Simulation summary

According to r2SCAN meta-GGA, a (011̄2) slab of Zr₅Ge₂C₃ (space group #166) has a work function φ of 3.73 eV. According to r2SCAN meta-GGA, the (103) surface of Tc2Al (space group I4/mmm) has a work function φ of 4.88 eV. At the r2SCAN+rVV10 level, a (1 0 1̄) slab of Y₃N₂ (space group #12) shows a work function φ of 2.52 eV. According to r2SCAN meta-GGA, a (011̄2) slab of LaScCu₂Si₂ (space group #164) has a work function φ of 3.50 eV. According to r2SCAN meta-GGA, the (211) surface of ScFe4Si2 (space group Pnnm) has a work function φ of 4.27 eV. At the r2SCAN meta-GGA level, a (112̄2) slab of Zr₅Pb₃ (space group #193) shows a work function φ of 3.79 eV. At the DFT (PBEsol) level, the (011) surface of Ir3Sn4 (space group Pnma) shows a work function φ of 4.37 eV. At the r2SCAN+rVV10 level, a (1 1 0) slab of Gd₃GaO (space group #221) shows a work function φ of 2.93 eV. At the r2SCAN meta-GGA level, a (112̄1) slab of CaCu5-type SrPt₅ shows a work function φ of 4.57 eV. According to r2SCAN meta-GGA, a (1 0 0) slab of Nb₂N₃ (space group #62) has a work function φ of 5.41 eV. At the r2SCAN meta-GGA level, a (2 2 1) slab of Pd₁₃Al₂ (space group #2) shows a work function φ of 5.05 eV. According to r2SCAN meta-GGA, a (1 1 1) slab of V₅Ge₃ (space group #140) has a work function φ of 4.31 eV. At the r2SCAN meta-GGA level, the (100) surface of Cu4Au5 (space group I4/mmm) shows a work function φ of 4.87 eV. According to r2SCAN+rVV10, a (0001) slab of PdTa₃S₆ (space group #182) has a work function φ of 4.99 eV. According to DFT (PBEsol), a (0 2 3) slab of Zr₄GaC₂ (space group #63) has a work function φ of 3.61 eV. According to r2SCAN+rVV10, a (011̄2) slab of ScSnO₂ (space group #166) has a work function φ of 3.86 eV. At the r2SCAN meta-GGA level, a (101̄1) slab of La₂Rh₃Ga (space group #166) shows a work function φ of 2.79 eV. At the r2SCAN meta-GGA level, a (2 0 1) slab of Hf₂Mo₂C₃ (space group #12) shows a work function φ of 3.89 eV. At the r2SCAN meta-GGA level, the (11-20) surface of Co2GaGe2 (space group P-3m1) (no spin) shows a work function φ of 4.83 eV. At the r2SCAN meta-GGA level, a (1 1 0) slab of TiSb₂ (titanium diantimonide) (space group #140) shows a work function φ of 4.97 eV. At the r2SCAN meta-GGA level, the (100) surface of NaPd3B (space group Pm-3m) shows a work function φ of 3.13 eV. At the r2SCAN meta-GGA level, a (0 1 0) slab of Ta₃S₂ (space group #39) shows a work function φ of 4.91 eV. According to r2SCAN meta-GGA, a (2 0 3) slab of V₄MoMn (space group #123) has a work function φ of 4.00 eV. According to r2SCAN meta-GGA, a (011̄1) slab of Sc₃Mg₂Os (space group #164) has a work function φ of 3.32 eV. According to r2SCAN meta-GGA, the (111) surface of MoGa2 (space group Fddd) has a work function φ of 4.69 eV. Experimentally, the (111) surface of Fe (Im-3m) has a work function of 4.81 eV (bcc, single crystal, (111) face, photoemission). At the r2SCAN meta-GGA level, a (1 1 1) slab of alpha-iron shows a work function φ of 3.77 eV. According to r2SCAN meta-GGA, a (1 0 1) slab of NbRhGe (space group #62) has a work function φ of 4.18 eV. At the r2SCAN meta-GGA level, a (0 1 0) slab of ScIrAl (space group #62) shows a work function φ of 4.03 eV. According to r2SCAN+rVV10, a (1 2 0) slab of Hf₃Si (space group #86) has a work function φ of 3.84 eV. According to r2SCAN meta-GGA, a (0001) slab of Ti₂In₄N (space group #164) has a work function φ of 3.90 eV. At the r2SCAN meta-GGA level, a (0 1 5) slab of Nd₂CoC (space group #71) shows a work function φ of 2.92 eV. According to r2SCAN+rVV10, a (0 0 1) slab of Ti₃BeP₂ (space group #62) has a work function φ of 4.25 eV.